Simulation summary

- HfTi4Se5Te5 (space group P3m1): HSE (remark: doubtful: it includes the strain energy of another functional's geometry) formation energy -1.1 eV/atom
- Ni3GeTe2 (space group P63/mmc): r2SCAN+D3(BJ) formation energy -0.3 eV/atom
- Mo4Co2CuNi (space group Pmm2): GGA-PBEsol formation energy 0.0 eV/atom
- Sr8Te3SeH8 (space group C2/m): r²SCAN (remark: doubtful: it includes the strain energy of another functional's geometry) formation energy -1.2 eV/atom
- AgNa2AsS4 (space group Pmn21): GGA-PBEsol formation energy -0.5 eV/atom
- Sc2AuGe3 (space group P3m1): GGA-PBEsol formation energy -0.6 eV/atom
- AlTa2W8 (space group C2/m): HSE formation energy 0.0 eV/atom
- IrCo2NiSi4 (space group Pmmm): PET-OMat-S (machine-learned potential) formation energy -0.3 eV/atom